Calculations on C2H6Hg (space group P21/c, No. 14) with r2SCAN+D3(BJ) (remark: doubtful) yield a hole conductivity effective mass (directional harmonic mean) of 1.936 m_0.